| crystal | symmetry | case | measured | functional | remark | result |
|---|---|---|---|---|---|---|
| Mo3Se2S2Te2 | Cm | at 3 GPa | - | DFT-HSE06 | - | calculated band gap 0.95 eV |
| Hf2 Se4 Te2 Ti1 | #8 | - | - | PBEsol+DMFT | - | largest lasting moment of a d shell in the paramagnet 0.121 μB; largest instantaneous moment of a d shell 1.481 μB; mass enhancement of the quasiparticles 1.097 |
| zirconium titanate (ZrTiO4) | #47 | +2.4% strain along the [010] axis, no transverse cell relaxation | - | rSCAN | - | hole mass (harmonic mean over directions) 2.441 m_e |
| Ag1 As1 Ga3 P1 Se2 | #3 | Pmm2 atomic arrangement | - | DFT-PBEsol | - | calculated band gap 0.19 eV |
| Hg1 In1 P1 Te1 | #160 | - | - | SOGGA | without LO-TO splitting | top optical phonon 294 cm⁻¹ |
| intermetallic RhMgIn3 | #221 | - | - | PET-OMat-S (machine-learned potential) | without LO-TO splitting | top optical phonon 249 cm⁻¹ |
| huanzalaite (magnesium tungsten oxide) | - | biaxial ε_∥ = +1%, (001) plane | - | r2SCAN+rVV10 | - | energy relative to the unstrained cell 1.605 meV/atom; mean in-plane stress, positive in tension 2.700 GPa |
| As1 Ga1 In3 P3 | #6 | - | - | B3PW91 | - | calculated smallest direct gap 1.329 eV |
| Co1 Ni1 Ru2 Si4 Sr4 | #5 | - | - | DFT-PBEsol | - | volume 22.9 Å³ per atom |
| gold copper selenide AuCuSe | #63 | at the lattice parameters of AuCuS | - | SOGGA11 | doubtful: it relaxed to a cell whose proportions differ from the given one's by over 8% | density of states within about 0.2 eV of the Fermi level 0.055 states/eV per atom |
| Bi1 Ge2 S5 Sc1 | #160 | - | - | r2SCAN+rVV10 | doubtful: the result may have an error that comes from the set-up or the analysis | mean distance from the S site to its first shell of neighbours 2.645 Å |
| lead cadmium sulfide PbCd3S4 | #6 | biaxial ε_∥ = +2.25%, (001) plane | - | TM | doubtful: it relaxed to a cell whose proportions differ from the given one's by over 8% | mean electron mass 0.35 electron masses |
| F1 H1 Ni1 O1 | #160 | ↑↑↓↓ spin order | - | DFT-HSE06 | - | calculated band gap 5.32 eV |
| intermetallic Fe5CoPd2Ni2 | #123 | biaxial ε_∥ = +2%, (001) plane | - | DFT (LDA) | - | density of states within about 0.2 eV of the Fermi level 0.994 states/eV per atom; spin polarisation near the Fermi level -63.47 %; largest spin moment on one atom 2.777 μB |
| LiGeBiSe3 | P3m1 | P3m1 order with 33% unlike pairs | - | DFT-HSE06 | - | lattice constant a 4.047 Å; lattice constant c 10.06 Å; density 6.114 g/cm³; mean distance to the nearest neighbour 2.788 Å |
| C13H10N4S5 | C2 | at 1 GPa | - | PET-OMat-S+D3(BJ) (machine-learned potential) | - | volume 11.3 Å³ per atom |
| Al2 As1 B1 P2 | #156 | - | - | PET-MAD-S 1.6 (machine-learned potential) | - | lowest optical phonon at the zone centre (negative if imaginary) 62.65 cm⁻¹ |
| CO2-III | Cmce | +1.2% uniaxial strain along [100] | - | PBEsol+D3 | doubtful: the differences between the cells may be largely numerical noise or rounding | mean electron mass 1.65 electron masses |
| Cd2 Hg2 S1 Se3 | #160 | - | - | PET-MAD-S 1.6 (machine-learned potential) | - | energy of formation -0.52 eV per atom |
| C6H5FN2 | #2 | - | - | HSE06+D3(BJ) | doubtful | hole mass (harmonic mean over directions) 4.032 m_e |
| Bi2 Ge1 Te4 | #119 | - | Bi2 Ge1 Te4 (R-3m): formation enthalpy = -0.169 eV/atom | MACE-MPA-0 (machine-learned potential) | - | energy of formation -0.11 eV per atom |
| gold aluminum titanium oxide AuAlTi2O6 | #123 | 12 GPa | - | DFT-r2SCAN | doubtful: the average over energy may be far from the value at the Fermi level itself, and can even change the other way | density of states within about 0.2 eV of the Fermi level 0.165 states/eV per atom |
| Cu6 Fe2 Ge1 S8 | #115 | - | - | MACE-MPA-0 (machine-learned potential) | not the ground state | shear modulus (Hill average) 32.64 GPa; Young's modulus (Hill average) 84.65 GPa; elastic constant C11 121.1 GPa; elastic constant C12 36.66 GPa; elastic constant C13 54.44 GPa; elastic constant C33 92.14 GPa |
| tantalum tungsten platinum selenide Ta2WPtSe8 | #187 | - | - | r2SCAN+D3(BJ) | - | calculated band gap 0.00 eV |